Computed values

the elementary step Al(CH3)Cl2* + * → AlCl2* + CH3* on Mo(110) was studied in harmonic transition-state theory on r2SCAN+rVV10//rev-vdW-DF2 (remark: the same calculation in rev-vdW-DF2 missed its lab check on barriers; no saddle, as the path falls straight to the products; a reactant or product has no intact minimum; further bonds break past the saddle), where its log10 of the reverse rate coefficient in s⁻¹ per surface site at 300 °C, for unit coverages of the reacting species equals 7.0.